First-principles data

When Sc on Al's site at the antiphase boundary on (110) in IrAl [Pm-3m, No. 221] (1/2[1-11] shift, after a sideways translation away from the ideal geometry) is calculated with r2SCAN (remark: not checked against measurements), the E_seg at the site nearest the fault plane, negative for binding is 0.072 eV.

When La on Al's site at the intrinsic stacking fault on (111) in Al [Fm-3m] is calculated with RPBE on rescaled r²SCAN geometries (VASP) (remark: not checked against measurements), the E_seg at the site nearest the fault plane, negative for binding is -0.417 eV.

When the vacancy left by removing a top Al atom (originally bonded to 4 F and 2 O) and 3 F on amorphous AlOF (in a rebuilt form of the surface, 1.39 nm² cell) is calculated with r²SCAN+rVV10 (remark: not checked against measurements; one site of one small amorphous model), the change in energy once the other metal atoms can change sites is -0.66 eV.

When an additional H atom in a-WN (average over structural realizations) is calculated with r2SCAN (remark: not checked against measurements; a learned potential made the glass), the zero-point correction to the solution energy at the most stable site (from H2 gas) is 0.18 eV, the zero-point correction to the activation energy of permeation (from H2 gas) is 0.03 eV and the zero-point correction to the activation energy of diffusion is -0.14 eV.

When the reaction O-H* + MoCl5 → O-MoCl4* + HCl (first ligand exchange) on α-cristobalite SiO2(101) surface with a single-silanol density of 4.9 nm⁻² (surface cell area 1.63 nm²) is calculated with HSE06-D3(BJ)//r²SCAN+rVV10 with a CCSD(T) cluster correction (remark: not checked against measurements), the reactant adsorption energy (negative if bound) is -1.05 eV, the ΔE_rxn from the separated reactants to the separated products is -0.83 eV, the ΔE_rxn from the separated reactants to the adsorbed products, prior to desorption is -1.11 eV and the desorption energy of the gaseous product is 0.28 eV.

When the gas-phase dissociative ionization e⁻ + Ag(NH3) → Ag + NH3⁺ + 2 e⁻ is calculated with ωB97M-V//ωB97X-D3(BJ) (remark: not checked against measurements), the thermodynamic threshold (T = 0 K) is 10.36 eV.

When the Σ7 (111) twist grain boundary in fcc Cu is calculated with PBEsol (remark: the same calculation in r2SCAN missed its lab check), the grain boundary energy per unit area is 0.423 J m-2.

We ran DD-r²SCAN on antimony substituting for silicon in β-Si3N4 (net magnetization 0 μB (q = +1), 1 μB (q = 0)) (remark: one charge is never the lowest (negative U); such barriers missed their lab check, and real ones can be far lower) and found that its classical hole capture barrier at charge 0 from the configuration coordinate diagram is 1.77 eV and its Marcus barrier for hole capture in charge state 0 is 1.31 eV.

When gaseous MoCl5(SMe2)⁻ (triplet, anion of: pentachloro(dimethyl sulfide)molybdenum) is calculated with PBE0-D3(BJ)//ωB97X-D3(BJ) (remark: the singlet is spin-contaminated, so the true gap is probably about twice this), the Eel(S = 0) − Eel(S = 1) is 0.35 eV.

When tetragonal (P42/nmc) ZrO2 (clamped to the polar phase's (111) plane at -2% biaxial strain, in its own lowest orientation) is calculated with r²SCAN+rVV10, the effective coordination number around Zr is 6.6, the average bond distance of Zr to its bonded neighbors is 2.147 Å, the effective coordination number around O is 3.3 and the average bond distance of O to its bonded neighbors is 2.146 Å.

When Rh on Ni(100) in pseudomorphic registry (1-monolayer film) is calculated with r²SCAN+rVV10, the surface work function is 5.27 eV, the shortest distance between the first layer and substrate Ni atoms is 2.58 Å, the Bader atomic charge averaged over the first layer is -0.12 e, the absolute Hirshfeld spin moment per atom of the top layer is 0.82 μ_B and the surface-layer d-band centre with respect to the Fermi level is -2.17 eV.

When HCOOH(ad) → CHOH(ad) + O(ad) on EtCp/Ru(0001) (EtCp precoverage 1.9 × 10¹⁴ cm⁻²) (1.59 nm² surface supercell) is calculated with RPBE//rev-vdW-DF2 (remark: any barrier to entering the layer is left out), the apparent activation barrier, referenced to the gas-phase reactant is 1.31 eV.